Computed values

r2SCAN meta-GGA gives a disordered solid solution of Gd0.5Y0.5TaO4 (space group C2/c, No. 15) a mean absolute spin magnetic moment within Gd atomic spheres of 6.87 μB. r2SCAN meta-GGA predicts that the α′-FeCo(111) surface (terminated by Co over Fe and, on the other side, terminated by Fe over Co) has an average surface formation energy of 2.95 J/m² and an azimuthally averaged mean surface stress (tensile > 0) of 2.2 N/m. r2SCAN+rVV10 with HSE06 band edges gives Se on S's site in Mg3Se2S (space group Cc) (in the growth that favours it most) a formation energy for EF in the middle of the band gap of -0.07 eV. r2SCAN+rVV10 with HSE06 band edges predicts that a Cd-on-Zn antisite defect (CdZn) in ordered Cd0.5Zn0.5Se (space group Pmn2_1, No. 31) (at the chemical potential limit most favorable to the defect) has a formation energy for EF in the middle of the band gap of 0.01 eV.